DFT results

When an O substitutional on C (O_C) in zirconium tantalum aluminum carbide (ZrTaAlC) in P63mc, No. 186 (12.5% O doping) is calculated with r2SCAN-L, the density of states within about 0.4 eV of the Fermi level is 0.344 states/eV per atom.
We ran vdW-DF-cx on Ni5GaSe2 in I4/mmm and found that its density of states within about 0.2 eV of the Fermi level is 0.553 states/eV per atom.
When a neutral Ni antisite on the Fe site (Ni_Fe) in Fe-Ni compound Fe2Ni7 in P-31m, No. 162 (Ni-rich environment, 27 atoms per supercell) is calculated with GGA-PBEsol, the defect formation energy is -0.23 eV.
We ran LDA on a nanosheet of MoSSe in R3m, No. 160 (4 ML) (remark: doubtful) and found that its ionization potential is 4.77 eV.
We ran r²SCAN on C substituting for N (next to 3 Al and 3 In) in Sc2InAlN4 in R3m (1 in 16) and found that its lattice constant a is 3.146 Å, its lattice constant c is 30.84 Å, its mean distance from the doped site to its 6 nearest neighbours is 2.232 Å and its change in volume per atom is 0.879 %.
When the NiAs-type SnIr (110) surface (10.4 Å slab) is calculated with GGA-PBEsol, the density of states within about 0.2 eV of the Fermi level is 0.435 states/eV per atom.
When a neutral Ni vacancy (V_Ni) in magnesium rhodium nickel boride (Mg2Rh5NiB2) in P4/mbm, No. 127 (vs. pure elements, 40 atoms/cell) is calculated with PET-OMat-S (machine-learned potential), the defect formation energy is 0.84 eV.
We ran HSE on a P substitutional on Sb (P_Sb) (next to 4 Ga) in Ga4InAs2Sb3 in Cm, No. 8 (substituted fraction x = 1/9) and found that its theoretical widest gap near the Fermi level is 0.439 eV and its theoretical gap between filled and empty levels is 0.439 eV.
When a Cr substitutional on Co (Cr_Co) in Ta-Co compound Ta2Co in I4/mcm, No. 140 (substituted fraction x = 1/8) is calculated with HSE, the density of states within about 0.4 eV of the Fermi level is 0.654 states/eV per atom.
We ran GGA-PBEsol on the Ag2KPSe4 (100) surface in I-42m, No. 121 (6.8 Å slab) and found that its surface energy is 0.15 J/m².
We ran HSE on a (11-20)-oriented surface of W-Al compound W2Al in P-3m1, No. 164 (8.9 Å slab) and found that its work function is 5.04 eV.
When the (100) surface of Ca2Cu2Ga in C2/c (13.7 Å film) is calculated with PET-MAD-S 1.6 (machine-learned potential), the surface energy is 0.79 J/m².
We ran GGA-PBEsol on Sr2Pd2Ga in C2/c and found that its elastic Debye temperature is 233.6 K.
We ran mTASK on a (100)-oriented surface of strontium beryllium phosphide (SrBe2P2) in I4/mmm, No. 139 (9.1 Å slab) and found that its theoretical band gap is 1.39 eV.
We ran GGA-PBEsol on the Co-Zn-Ga compound Co4ZnGa3 in P4/mmm, No. 123 and found that its volume is 11.4 Å³ per atom.
When a nanosheet of HfSSe in C2/m, No. 12 (1-layer-thick film) is calculated with vdW-DF-cx, the electron affinity is 5.21 eV.
We ran GGA-PBEsol on a (100)-oriented surface of gallium aluminum nitride (GaAl4N5) in I-4, No. 82 (13.9 Å slab) and found that its electron affinity is 4.95 eV.
We ran GGA-PBEsol on a (10-11)-oriented surface of barium iron hydride (BaFe2H6) in P6/mmm, No. 191 (9.2 Å slab) and found that its density of states within about 0.2 eV of the Fermi level is 0.237 states/eV per atom, its spin polarisation near the Fermi level is -34.06 % and its largest spin moment on one atom is 2.366 μB.
We ran GGA-PBEsol on a (001)-oriented surface of Rh-Cu-Al compound Rh5CuAl6 in Immm, No. 71 (19.1 Å slab) and found that its density of states within about 0.2 eV of the Fermi level is 0.352 states/eV per atom.
When a (100)-oriented surface of sodium vanadium bromide (Na3VBr6) in C2, No. 5 (10.1 Å slab) is calculated with GGA-PBEsol, the density of states within about 0.2 eV of the Fermi level is 0.672 states/eV per atom, the spin polarisation near the Fermi level is 100 % and the largest spin moment on one atom is 2.146 μB.
When indium iodide (InI2) in Pnna, No. 52 is calculated with GGA-PBEsol, the energy of formation is -0.67 eV per atom.
We ran r²SCAN on a (010)-oriented surface of Ca-Mg-Ag compound CaMg5Ag2 in Immm, No. 71 (8.7 Å slab) and found that its surface energy is 0.78 J/m².
When a Pb substitutional on In (Pb_In) (12-fold site) in Ca-Pt-In compound CaPt2In7 in Fmmm, No. 69 (substituted fraction x = 1/21) is calculated with vdW-DF2, the density of states within about 0.4 eV of the Fermi level is 0.372 states/eV per atom.
When gamma-Ge3N4 in Fd-3m, No. 227 is calculated with GGA-PBEsol, the theoretical band gap is 2.12 eV.